Cu2S3Ti(40-1) surface in C2/m, CuS termination above S by r²SCAN → calculated surface band gap 0.41 eV
As4CdIn4S(11-20) surface in R3m, As4CdIn4S termination above As4CdIn4S by r²SCAN+rVV10 → calculated surface band gap 0.16 eV